{"formula": "Si-site Sb at the symmetric tilt grain boundary with (114) boundary plane and [1-10] tilt axis in C11b WSi2", "case": "solute concentration at the boundary of 1 atom/0.82 nm²", "xc": "RPBE", "remark": "not checked against measurements", "segregation energy from a substitutional site in bulk WSi2 (negative if bound) (most stable site) [eV]": -0.94}